Calculated properties

Crystal; Case; Method; Remark; Smallest-magnitude principal value of the ¹³⁹La hyperfine tensor [MHz]; ¹³⁹La A-tensor principal component (intermediate in magnitude) [MHz]; ¹³⁹La A-tensor principal component (largest in magnitude) [MHz]
hexagonal La2O3; defect pair of a hafnium dopant on a lanthanum site and an yttrium dopant on a lanthanum site, charge 0, spin 1/2, about C1 symmetry, nucleus: La with 7 O at 2.34 to 2.75 Å, 3.85 Å from the atom with the most spin; hybrid DFT (HSE06); the isotropic part lacks core polarization; 19.8; 21.0; 21.1